Computed values

At the DFT (r2SCAN) level, the InZn₃Sr₃ (100) surface (space group Cmcm, orthorhombic) (InZn3Sr3-terminated, with InZn3Sr3 beneath) shows a surface relaxation Δz of the outer Zn atoms (relative to the slab center, outward positive) of -0.16 Å and a surface relaxation Δz of the outer In atoms (relative to the slab center, outward positive) of -0.09 Å.